Computed values

[PBEsol on r2SCAN+rVV10 geometries] rutile TiO2, (001) film strained 25% of the way to the lattice of RhO2, space group P42/mnm, the ideal rutile cell's axes a ≤ b (remark: this method missed its lab check): a-axis high-frequency permittivity ε∞ = 7.47, electronic dielectric constant ε∞ along b = 7.47, ε^∞_cc = 8.81